{"formula": "Ca4Ti4O11", "sg": "P1", "xc": "r2SCAN+U", "calculated least direct gap [eV]": 0.42}